{"compound": "a shorted capacitor of polar (Pca21) Hf0.5Zr0.5O2 (001) between N-ended TiN(111) electrodes", "system": "8 cation planes thick, ordered alloy, rock-salt TiN strained to fit the film, abrupt single-domain model, polarization counted from cubic fluorite, with 1/2 O added and 1/2 H added for each outermost cation at its top interface, polarized toward the top interface, at the interface that the polarization points toward", "method": "r2SCAN+rVV10", "remark": "not checked against measurements; an electrode reconstructed", "areal density of contacts from the film's Hf to the electrode's Ti [per nm²]": 5.0, "shortest length of contacts from the film's Hf to the electrode's Ti [Å]": 3.19, "mean length of contacts from the film's Hf to the electrode's Ti [Å]": 3.49, "areal density of contacts from the film's Zr to the electrode's Ti [per nm²]": 5.0, "shortest length of contacts from the film's Zr to the electrode's Ti [Å]": 3.22, "mean length of contacts from the film's Zr to the electrode's Ti [Å]": 3.55}